First-principles data

r²SCAN+SOC run on hexagonal HfNiGa [P-62m], DFT-r2SCAN optimised crystal structure finished: product ρλ of resistivity and mean free path (constant mean free path, along a) = 267 ×10⁻¹⁶ Ω m², product ρλ of resistivity and mean free path (constant mean free path, along c) = 8.84 ×10⁻¹⁶ Ω m², product ρλ of resistivity and mean free path (constant mean free path, from the conductivity's mean over directions) = 24.9 ×10⁻¹⁶ Ω m²
HSE06 hybrid DFT run on YPd2Si2 [I4/mmm], r2SCAN structure finished: product ρλ of resistivity and mean free path (constant mean free path, along a) = 15.1 ×10⁻¹⁶ Ω m², product ρλ of resistivity and mean free path (constant mean free path, along c) = 7.61 ×10⁻¹⁶ Ω m², product ρλ of resistivity and mean free path (constant mean free path, from the conductivity's mean over directions) = 11.4 ×10⁻¹⁶ Ω m²
GGA-PBEsol run on L10 PdCd (remark: not checked against measurements) finished: product ρλ of resistivity and mean free path (constant mean free path, along a) = 14.8 ×10⁻¹⁶ Ω m², product ρλ of resistivity and mean free path (constant mean free path, along c) = 8.22 ×10⁻¹⁶ Ω m², product ρλ of resistivity and mean free path (constant mean free path, averaged over directions) = 11.7 ×10⁻¹⁶ Ω m²
HSE06 hybrid DFT run on monoclinic ZrTe3 [P21/m], at the r2SCAN equilibrium geometry, lattice constants ordered b < a < c (remark: without dispersion, so weakly bound layers or chains may lie too far apart) finished: product ρλ of resistivity and mean free path (constant mean free path, from the conductivity's mean over directions) = 58.2 ×10⁻¹⁶ Ω m²
r²SCAN+SOC run on C15 Al2Sc [Fd-3m] (remark: not checked against measurements) finished: product ρλ of resistivity and mean free path (constant mean free path) = 13.9 ×10⁻¹⁶ Ω m²
r²SCAN+SOC run on hexagonal Ru7B3 [P63mc], DFT-r2SCAN optimised crystal structure finished: product ρλ of resistivity and mean free path (constant mean free path, along a) = 17.5 ×10⁻¹⁶ Ω m², product ρλ of resistivity and mean free path (constant mean free path, along c) = 12.5 ×10⁻¹⁶ Ω m², product ρλ of resistivity and mean free path (constant mean free path, from the conductivity's mean over directions) = 15.4 ×10⁻¹⁶ Ω m²
r2SCAN meta-GGA run on Sc2Ir [Fd-3m], r2SCAN structure finished: product ρλ of resistivity and mean free path (constant mean free path) = 29.6 ×10⁻¹⁶ Ω m²
GGA-PBEsol run on rhombohedral Al5Mo [R-3c] (remark: not checked against measurements) finished: product ρλ of resistivity and mean free path (constant mean free path, along a) = 22.5 ×10⁻¹⁶ Ω m², product ρλ of resistivity and mean free path (constant mean free path, along c) = 19.6 ×10⁻¹⁶ Ω m², product ρλ of resistivity and mean free path (constant mean free path, averaged over directions) = 21.4 ×10⁻¹⁶ Ω m²
HSE06 hybrid DFT run on CsCl-type PdBe, DFT-r2SCAN optimised crystal structure (remark: the lattice has imaginary phonons at 295 K in one or more functionals) finished: product ρλ of resistivity and mean free path (constant mean free path) = 8.44 ×10⁻¹⁶ Ω m²
r²SCAN+SOC run on tetragonal Hf2Si [I4/mcm] (remark: not checked against measurements) finished: product ρλ of resistivity and mean free path (constant mean free path, along a) = 31.9 ×10⁻¹⁶ Ω m², product ρλ of resistivity and mean free path (constant mean free path, along c) = 12.3 ×10⁻¹⁶ Ω m², product ρλ of resistivity and mean free path (constant mean free path, averaged over directions) = 20.8 ×10⁻¹⁶ Ω m²
r²SCAN+SOC run on LaPd2Si2 [I4/mmm], r2SCAN structure finished: product ρλ of resistivity and mean free path (constant mean free path, along a) = 15.5 ×10⁻¹⁶ Ω m², product ρλ of resistivity and mean free path (constant mean free path, along c) = 8.69 ×10⁻¹⁶ Ω m², product ρλ of resistivity and mean free path (constant mean free path, from the conductivity's mean over directions) = 12.3 ×10⁻¹⁶ Ω m²
GGA-PBEsol run on hexagonal TiS [P-6m2], DFT-r2SCAN optimised crystal structure finished: product ρλ of resistivity and mean free path (constant mean free path, along a) = 89.2 ×10⁻¹⁶ Ω m², product ρλ of resistivity and mean free path (constant mean free path, along c) = 70.6 ×10⁻¹⁶ Ω m², product ρλ of resistivity and mean free path (constant mean free path, from the conductivity's mean over directions) = 82.0 ×10⁻¹⁶ Ω m²
LAK run on tetragonal SrPt2As2 [P4/nmm], DFT-r2SCAN optimised crystal structure finished: product ρλ of resistivity and mean free path (constant mean free path, along a) = 11.6 ×10⁻¹⁶ Ω m², product ρλ of resistivity and mean free path (constant mean free path, along c) = 47.0 ×10⁻¹⁶ Ω m², product ρλ of resistivity and mean free path (constant mean free path, from the conductivity's mean over directions) = 15.5 ×10⁻¹⁶ Ω m²
r²SCAN+SOC run on CsCl-type SrCd, DFT-r2SCAN optimised crystal structure finished: product ρλ of resistivity and mean free path (constant mean free path) = 14.1 ×10⁻¹⁶ Ω m²
GGA-PBEsol run on hexagonal LaAuIn [P-62m], DFT-r2SCAN optimised crystal structure finished: product ρλ of resistivity and mean free path (constant mean free path, along a) = 41.6 ×10⁻¹⁶ Ω m², product ρλ of resistivity and mean free path (constant mean free path, along c) = 15.8 ×10⁻¹⁶ Ω m², product ρλ of resistivity and mean free path (constant mean free path, from the conductivity's mean over directions) = 26.9 ×10⁻¹⁶ Ω m²
GGA-PBEsol run on LuAlB4 [Pbam], r2SCAN structure, axes c < a < b finished: product ρλ of resistivity and mean free path (constant mean free path, along a) = 33.0 ×10⁻¹⁶ Ω m², product ρλ of resistivity and mean free path (constant mean free path, along b) = 33.1 ×10⁻¹⁶ Ω m², product ρλ of resistivity and mean free path (constant mean free path, along c) = 13.8 ×10⁻¹⁶ Ω m², product ρλ of resistivity and mean free path (constant mean free path, from the conductivity's mean over directions) = 22.6 ×10⁻¹⁶ Ω m²
r²SCAN+SOC run on orthorhombic Ta2NiSe5, r2SCAN-relaxed structure, a < b < c (remark: without dispersion, so weakly bound layers or chains may lie too far apart) finished: product ρλ of resistivity and mean free path (constant mean free path, along a) = 49.3 ×10⁻¹⁶ Ω m², product ρλ of resistivity and mean free path (constant mean free path, along b) = 775 ×10⁻¹⁶ Ω m², product ρλ of resistivity and mean free path (constant mean free path, along c) = 415 ×10⁻¹⁶ Ω m², product ρλ of resistivity and mean free path (constant mean free path, from the conductivity's mean over directions) = 125 ×10⁻¹⁶ Ω m²
LAK run on orthorhombic YPtSn [Pnma], at the r2SCAN equilibrium geometry, lattice constants ordered b < a < c finished: product ρλ of resistivity and mean free path (constant mean free path, along a) = 26.0 ×10⁻¹⁶ Ω m², product ρλ of resistivity and mean free path (constant mean free path, along b) = 12.4 ×10⁻¹⁶ Ω m², product ρλ of resistivity and mean free path (constant mean free path, along c) = 25.0 ×10⁻¹⁶ Ω m², product ρλ of resistivity and mean free path (constant mean free path, from the conductivity's mean over directions) = 18.9 ×10⁻¹⁶ Ω m²
r2SCAN meta-GGA run on trigonal Ti3O [P-31c], DFT-r2SCAN optimised crystal structure finished: product ρλ of resistivity and mean free path (constant mean free path, along a) = 50.6 ×10⁻¹⁶ Ω m², product ρλ of resistivity and mean free path (constant mean free path, along c) = 21.8 ×10⁻¹⁶ Ω m², product ρλ of resistivity and mean free path (constant mean free path, from the conductivity's mean over directions) = 35.1 ×10⁻¹⁶ Ω m²
HSE06 hybrid DFT run on orthorhombic HfGa [Pbcm], structure relaxed with r2SCAN, axes chosen so that a > b > c finished: product ρλ of resistivity and mean free path (constant mean free path, along a) = 121 ×10⁻¹⁶ Ω m², product ρλ of resistivity and mean free path (constant mean free path, along b) = 28.8 ×10⁻¹⁶ Ω m², product ρλ of resistivity and mean free path (constant mean free path, along c) = 18.4 ×10⁻¹⁶ Ω m², product ρλ of resistivity and mean free path (constant mean free path, from the conductivity's mean over directions) = 30.9 ×10⁻¹⁶ Ω m²
GGA-PBEsol run on orthorhombic HfNiP [Pnma], at the r2SCAN equilibrium geometry, lattice constants ordered b < a < c finished: product ρλ of resistivity and mean free path (constant mean free path, along a) = 15.0 ×10⁻¹⁶ Ω m², product ρλ of resistivity and mean free path (constant mean free path, along b) = 29.3 ×10⁻¹⁶ Ω m², product ρλ of resistivity and mean free path (constant mean free path, along c) = 22.2 ×10⁻¹⁶ Ω m², product ρλ of resistivity and mean free path (constant mean free path, from the conductivity's mean over directions) = 20.6 ×10⁻¹⁶ Ω m²
r2SCAN meta-GGA run on hexagonal BaPt [P63/mmc], DFT-r2SCAN optimised crystal structure finished: product ρλ of resistivity and mean free path (constant mean free path, along a) = 51.3 ×10⁻¹⁶ Ω m², product ρλ of resistivity and mean free path (constant mean free path, along c) = 47.4 ×10⁻¹⁶ Ω m², product ρλ of resistivity and mean free path (constant mean free path, from the conductivity's mean over directions) = 49.9 ×10⁻¹⁶ Ω m²
GGA-PBEsol run on LuRu3B2 [P6/mmm] (remark: not checked against measurements; the phonons aren't converged; the lattice has imaginary phonons at 295 K in one or more functionals) finished: product ρλ of resistivity and mean free path (constant mean free path, along a) = 13.4 ×10⁻¹⁶ Ω m², product ρλ of resistivity and mean free path (constant mean free path, along c) = 8.47 ×10⁻¹⁶ Ω m², product ρλ of resistivity and mean free path (constant mean free path, averaged over directions) = 11.2 ×10⁻¹⁶ Ω m²
GGA-PBEsol run on ScOs2 [P63/mmc], r2SCAN structure finished: product ρλ of resistivity and mean free path (constant mean free path, along a) = 16.8 ×10⁻¹⁶ Ω m², product ρλ of resistivity and mean free path (constant mean free path, along c) = 5.98 ×10⁻¹⁶ Ω m², product ρλ of resistivity and mean free path (constant mean free path, from the conductivity's mean over directions) = 10.5 ×10⁻¹⁶ Ω m²
LAK run on TaMoN [P4/nmm] (remark: not checked against measurements; the lattice has imaginary phonons at 295 K in one or more functionals) finished: product ρλ of resistivity and mean free path (constant mean free path, along a) = 9.43 ×10⁻¹⁶ Ω m², product ρλ of resistivity and mean free path (constant mean free path, along c) = 88.4 ×10⁻¹⁶ Ω m², product ρλ of resistivity and mean free path (constant mean free path, averaged over directions) = 13.4 ×10⁻¹⁶ Ω m²
HSE06 hybrid DFT run on YNi2Ge2 [I4/mmm] (remark: not checked against measurements; this method has a lower state, which isn't used) finished: product ρλ of resistivity and mean free path (constant mean free path, along a) = 12.6 ×10⁻¹⁶ Ω m², product ρλ of resistivity and mean free path (constant mean free path, along c) = 8.68 ×10⁻¹⁶ Ω m², product ρλ of resistivity and mean free path (constant mean free path, averaged over directions) = 10.9 ×10⁻¹⁶ Ω m²
r²SCAN+SOC run on Li2BaMg2Ge2 [R-3m], r2SCAN structure (remark: its Fermi surface is small, so slight doping could change this greatly) finished: product ρλ of resistivity and mean free path (constant mean free path, along a) = 297 ×10⁻¹⁶ Ω m², product ρλ of resistivity and mean free path (constant mean free path, along c) = 302 ×10⁻¹⁶ Ω m², product ρλ of resistivity and mean free path (constant mean free path, from the conductivity's mean over directions) = 298 ×10⁻¹⁶ Ω m²
GGA-PBEsol run on hexagonal Lu3Ni7B2 [P63/mmc], DFT-r2SCAN optimised crystal structure finished: product ρλ of resistivity and mean free path (constant mean free path, along a) = 23.7 ×10⁻¹⁶ Ω m², product ρλ of resistivity and mean free path (constant mean free path, along c) = 12.8 ×10⁻¹⁶ Ω m², product ρλ of resistivity and mean free path (constant mean free path, from the conductivity's mean over directions) = 18.5 ×10⁻¹⁶ Ω m²
r2SCAN meta-GGA run on trigonal CaAl2Ge2 [P-3m1], DFT-r2SCAN optimised crystal structure (remark: its Fermi surface is small, so slight doping could change this greatly) finished: product ρλ of resistivity and mean free path (constant mean free path, along a) = 176 ×10⁻¹⁶ Ω m², product ρλ of resistivity and mean free path (constant mean free path, along c) = 472 ×10⁻¹⁶ Ω m², product ρλ of resistivity and mean free path (constant mean free path, from the conductivity's mean over directions) = 223 ×10⁻¹⁶ Ω m²
r2SCAN meta-GGA run on K3Au5In [Imma], r2SCAN structure, axes a < c < b finished: product ρλ of resistivity and mean free path (constant mean free path, along a) = 27.5 ×10⁻¹⁶ Ω m², product ρλ of resistivity and mean free path (constant mean free path, along b) = 44.6 ×10⁻¹⁶ Ω m², product ρλ of resistivity and mean free path (constant mean free path, along c) = 47.7 ×10⁻¹⁶ Ω m², product ρλ of resistivity and mean free path (constant mean free path, from the conductivity's mean over directions) = 37.6 ×10⁻¹⁶ Ω m²
HSE06 hybrid DFT run on B2 MgHg, DFT-r2SCAN optimised crystal structure finished: product ρλ of resistivity and mean free path (constant mean free path) = 8.08 ×10⁻¹⁶ Ω m²
r²SCAN+SOC run on cubic NaAg2 [Fd-3m], DFT-r2SCAN optimised crystal structure finished: product ρλ of resistivity and mean free path (constant mean free path) = 13.8 ×10⁻¹⁶ Ω m²